Computed values

HSE06 predicts that the (001) surface of Ge2Si3 in C2/c (9.3 Å film, hydrogen-capped) has a slab thickness between the outermost non-H nuclei of 8.749 Å and a smallest separation between two non-hydrogen atoms of 2.333 Å.

optPBE-vdW gives W substituting for Cr in CrFeAs in P-62m (1 in 9) (remark: not the ground state) a density of states N(E) averaged over approximately EF ± 0.4 eV of 1.016 states/eV per atom, a degree of spin polarisation around EF of 18.90 %, a net spin magnetization integrated over the cell of 14.23 μB and a largest atomic spin magnetic moment of 2.053 μB.

PBEsol predicts that the (11-20) face of MnFe3Ni intermetallic in #160 (t_film = 8.5 Å) (remark: doubtful) has a density of states N(E) averaged over approximately EF ± 0.2 eV of 1.342 states/eV per atom, a degree of spin polarisation around EF of -6.57 % and a largest atomic spin magnetic moment of 3.365 μB.

MACE-MPA-0 (machine-learned potential) gives a neutral H interstitial defect in SrCdSbBr in #166 (32-atom supercell, elemental reference states) (remark: doubtful: it includes the strain energy of another functional's geometry) a defect formation enthalpy ΔHf of 0.87 eV.

MACE-MPA-0 (machine-learned potential) gives Pd3In intermetallic in #194 a lowest q = 0 optical phonon frequency ν_opt (minus sign if imaginary) of 53.69 cm⁻¹.

LDA predicts that the (010) face of Mg2ScSn3 intermetallic in #65 (t_film = 14.3 Å) has a density of states N(E) averaged over approximately EF ± 0.2 eV of 0.447 states/eV per atom.

r2SCAN predicts that the (11-20) face of lanthanum scandium nickel silicide LaScNi2Si2 in #164 (t_film = 8.2 Å) has an E_surf of 1.63 J/m2.

r2SCAN predicts that the (110) surface of InTaO3 in C2/m (12.5 Å film) has a calculated Eg of 2.21 eV.

r2SCAN gives the (010) face of Y6AsSe5 in #12 (t_film = 6.0 Å) a calculated Eg of 0.00 eV.

mBEEF gives a neutral vacant N site (4-fold site) in barium titanium nitride BaTiN2 in #129 (32-atom supercell, elemental reference states) (remark: doubtful: it includes the strain energy of another functional's geometry) a defect formation enthalpy ΔHf of 3.09 eV.

LDA predicts that the (010) surface of CsAsH in C2/m (14.1 Å film) has a vacuum work function of 2.63 eV.

HSE06 predicts that TaNbCo intermetallic in #69 (remark: doubtful: it includes the strain energy of another functional's geometry) has a heat of formation of -0.01 eV/atom.

r2SCAN gives Ag substituting for Cu in Ti2FePt2CuAl2 in P-4m2 (1 in 4) a substitution energy E_sub of 0.66 eV.

r2SCAN+D3(BJ) predicts that a sheet of InAlSe3 in R3m (1 layer) has a calculated lowest direct band-gap energy E_dir of 1.553 eV.

r2SCAN gives a Mn-for-Cu substitution (site 1 of 3) in AuCu6Sn5 intermetallic in #187 (substituted fraction x = 1/18) a substitution energy E_sub of 0.15 eV.

PBEsol predicts that a neutral H interstitial defect in Y2AgGa9 intermetallic in #123 (periodic cell with 24 atoms) has a largest displacement of a host atom of 0.520 Å.